First-principles data

CuAu-ordered Ga2AsSb [P-4m2]
functional: PET-OMAD-S+D3(BJ) (machine-learned potential)
B_0: 62 GPa

SnSi3C2Ge2 [Cmm2]
functional: PET-MAD-S 1.6 (machine-learned potential)
remark: doubtful: it relaxed to a cell whose proportions differ from the given one's by over 8%
B_0: 113 GPa

In2AlAs3 [P3m1, No. 156]
functional: PET-OMAD-S (machine-learned potential)
B_0: 57 GPa

calcite-type vanadium borate [R-3c, No. 167]
functional: MACE-MPA-0 (machine-learned potential)
B_0: 194 GPa

thorium oxyselenide [P4/nmm, No. 129]
functional: SevenNet-l3i5 (machine-learned potential)
B_0: 113 GPa

Pb2TaSnO6 [P4/mmm]
functional: MACE-MPA-0 (machine-learned potential)
B_0: 81 GPa

tetralithium orthosilicate [Cmcm, No. 63]
functional: rigid-ion Morse (force field)
B_0: 120 GPa

NaAgSn [P6_3/mmc, No. 194]
functional: SevenNet-0 (machine-learned potential)
B_0: 51 GPa